Calculations on AlMeCl2 adsorbed on bare CoSi2(111), ending in a Si-Co-Si trilayer (coverage 0.91 per nm², intact) with vdW-DF2 (remark: at best metastable, as a reacted form is lower in r2SCAN+rVV10) yield a shortest bond from adsorbate Al to surface Co of 2.58 Å.
Calculations on the etch step (*O)3SiCl + HF(g) + HF(g) → (*O)3SiF + HCl(g) + HF(g) (HF replacing Cl, with a second HF as the proton's relay) on Cl-terminated α-cristobalite SiO2(101) (4.9 Cl nm⁻²) (1.63 nm² cell) with r2SCAN+rVV10 (remark: this method missed its lab check on barriers) yield an activation barrier (from the adsorbed state) of 1.12 eV, a transition-state energy (relative to the separated reactants) of 0.45 eV and a reverse barrier (from the adsorbed products) of 1.53 eV.
With scalar-relativistic Hartree-Fock, we obtain for an isolated neutral Mn–Bi atom pair (lowest electronic state found, relative to the separate atoms) (remark: not checked against measurements; lacks spin-orbit coupling, which matters here) an interaction energy (1.6 Å apart) of 20.98 eV, an interaction energy (1.8 Å apart) of 10.40 eV, an interaction energy (2 Å apart) of 4.991 eV, an interaction energy (2.2 Å apart) of 2.363 eV and an interaction energy (2.4 Å apart) of 0.935 eV.
With hybrid DFT (HSE06), we obtain for the •C≡Si3 defect near the interface of SiO2 on polar-face 4H-SiC in model 3 (0.8 Å into the 4H-SiC from interface 2, the C face, (000-1), of 4H-SiC against SiO2, total charge 0, reaction: C• + H2 → C-H + H) (remark: one path at one site in one model; this method missed its lab check) a forward barrier of 0.59 eV, a reverse barrier of 0.55 eV and a reaction energy (final less initial state) of 0.04 eV.
With rev-vdW-DF2, we obtain for Ga substituting for one Al atom at a depth of 2.3 Å in Al-terminated θ-CuAl2(001) a height of Ga above the clean surface's top atoms of -2.32 Å, a displacement of Ga from the lattice site of 0.04 Å, a distance from Ga to the nearest Cu of 2.57 Å, a distance from Ga to the nearest Al of 2.66 Å, a Bader charge of Ga of -0.32 e and a largest displacement of a host atom of 0.05 Å.
With HSE06 on r2SCAN geometries (VASP), we obtain for Zr on Ga's site at the coherent twin boundary on (111) in GaP (F-43m) (a rotation twin, charge +1, relative to its site in the bulk on the polar fault's lower-energy side) (remark: not checked against measurements; uncertain by about 0.005 eV from the potential step across the fault) a site energy (1.2 Å from the fault's middle towards the anion face, in hexagonal stacking) of -0.063 eV and a site energy (2.0 Å from the fault's middle towards the cation face, in cubic stacking) of -0.073 eV.
With DFT (r2SCAN), we obtain for an In atom (bonded to 6 O at 2.02 to 2.36 Å) in a-InGaO (In:Ga = 3:1) (defect-free, quenched sample 1) (remark: such values missed their lab check, which had only other elements; a learned potential made the glass; the sign means little, as η is near 1) a quadrupole coupling C_Q of ¹¹⁵In of 248 MHz and a field-gradient asymmetry η of 0.92.
Calculations on a Cl atom (bonded to Si; Cl-Si 2.14 Å; one of 2 alike) of intact adsorbed SiHCl3 on amorphous InGaZnO4 surface at a coverage of 6.9 OH per nm² (coverage 0.86 per nm²) with r2SCAN ΔSCF on r2SCAN+rVV10 geometries (remark: not checked against measurements; one small patch, and a learned potential made the glass; the surface is metastable, as it has a lower form; at best metastable, as a reacted form is lower; a bond of the surface opens) yield a core-level Cl 2p3/2 binding-energy shift (relative to Cl bonded to Si in gaseous SiHCl3) of -2.63 eV, an initial-state part of the Cl 2p3/2 shift (relative to Cl bonded to Si in gaseous SiHCl3) of -0.99 eV and a final-state (screening) part of the Cl 2p3/2 shift (relative to Cl bonded to Si in gaseous SiHCl3) of -1.64 eV.
Calculations on interstitial O2 in a-InGaZnO with In:Ga:Zn = 10:1:1 (at a site beside a void where it rests at charge 0 as a triplet O2 molecule, with O bonded to no metal, and O bonded to In at 2.43 Å, Fermi level at the conduction band minimum, against O2 gas) with HSE06 (relaxed in HSE06) (remark: a learned potential made the glass; not checked against measurements, and a related check on crystals missed; without dispersion; one site in one model) yield a formation energy (charge 0) of 1.60 eV, a formation energy (charge -1) of 1.05 eV and a formation energy (charge -2) of 0.84 eV.
Calculations on an O vacancy (charge +2; 5.8 Å into the amorphous Al2O3 from the interface; nearest its centre are Al at 2.1 Å, O at 2.5 Å and O at 2.5 Å) in a stack of Al2O3 on In0.5Ga0.5As(001) (cation-term.) with PBEsol on HSE06 geometries (remark: atoms' shifts narrowly missed their lab check; one small model of the interface; the alloy is an ordered stand-in; atoms move off their sites) yield an initial-state O 1s binding-energy shift caused by the defect (one atom 2.8 Å from the defect's centre) of 0.12 eV, an initial-state Al 2p binding-energy shift caused by the defect (one atom 2.9 Å from the defect's centre) of 0.52 eV, an initial-state O 1s binding-energy shift caused by the defect (one atom 2.9 Å from the defect's centre) of 0.64 eV, an initial-state O 1s binding-energy shift caused by the defect (one atom 3.1 Å from the defect's centre, the lower in value of 2 sorts there) of 0.18 eV, an initial-state O 1s binding-energy shift caused by the defect (one atom 3.1 Å from the defect's centre, the higher in value of 2 sorts there) of 0.36 eV and an initial-state O 1s binding-energy shift caused by the defect (one atom 3.3 Å from the defect's centre) of 0.46 eV.
With r2SCAN+rVV10, we obtain for the etch step (*Ge)(*GeH)(*Si)SiH + H2O(g) → (*Ge)(*GeH)SiH(OH) + *SiH (H2O breaking the Si-Si back bond) on Si0.5Ge0.5(100)-(2×1), with one H on each dimer atom (at the Si that starts bonded to H at 1.49, Si at 2.36, Ge at 2.40 and Ge at 2.45 Å, whose 2.36 Å bond breaks, 1.22 nm² cell) (remark: this method missed its lab check on barriers; one random arrangement of the alloy) an activation barrier (from the adsorbed state) of 1.55 eV, a transition-state energy (relative to the separated reactants) of 1.29 eV, a reverse barrier of 1.48 eV and an overall barrier (largest rise from any state to a later one) of 1.55 eV.
With HSE06 ΔSCF on r2SCAN+rVV10 geometries, we obtain for a surface Al atom (bonded to F and 3 O, and to F of the adsorbate; 3.5 Å below the adsorbate-free surface's top heavy atom) beside reacted MoF6 (turned into F6MoO (with O from the slab, on Al)) on amorphous Al2O3 with 7.2 F atoms/nm² (coverage 0.90 per nm²) (remark: its lab check passed, but had no case like this; one small patch, and a learned potential made the glass; the surface is metastable, as it has a lower form; its calibration, in a metal, may not carry over; other products may be lower) a core-level Al 2p3/2 binding energy (from the vacuum level of the adsorbate-free surface, calibrated to one measured line) of 81.50 eV.